VN in P-6m2, Ga on N's site
functional: DFT (r2SCAN)
q_Bader(Ga): -0.41 e
atomic magnetic moment of gallium: 0 μ_B
relaxation volume: 12.8 Å^3
shortest Ga-V interatomic distance: 2.22 Å
shortest Ga-N interatomic distance: 2.66 Å

bare β-Ga2O3(010), surface Ga atom (bonded to 3 O, and to F of the adsorbate; 0.1 Å below the adsorbate-free surface's top heavy atom; Ga-O 1.80 to 1.88 Å, Ga-adsorbate F 1.89 Å) beside reacted HF (split into F (on Ga) and H (on O)), coverage 0.73 per nm²
functional: r2SCAN on r2SCAN+rVV10 geometries
remark: the surface is metastable, as it has a lower form; other products may be lower
initial-state Bader charge of Ga (no core hole): 1.95 e
QTAIM charge of Ga in the presence of the core hole, including the hole's charge: 2.34 e

zinc-blende GaP in F-43m, N on P's site next to Te on P's site, charge +1, atom: Ga with 1 N at 2.01 Å, 2 P at 2.38 Å and 1 Te at 2.67 Å, 2.0 Å from the defect
functional: DFT (r2SCAN)
ground-state partial charge on gallium from Bader analysis: 0.95 e
Δq_Bader(Ga) relative to the pristine bulk: 0.15 e

wurtzite GaN in P63mc, Mg on Ga's site next to interstitial Li, charge 0
functional: DFT (r2SCAN)
net atomic charge from Bader analysis for one Ga atom 3.6 Å from the center of the defect: 1.59 e
net atomic charge from Bader analysis for one N atom 3.8 Å from the center of the defect: -1.62 e
net atomic charge from Bader analysis for one Ga atom 4.0 Å from the center of the defect: 1.61 e
net atomic charge from Bader analysis for one Ga atom 4.1 Å from the center of the defect: 1.61 e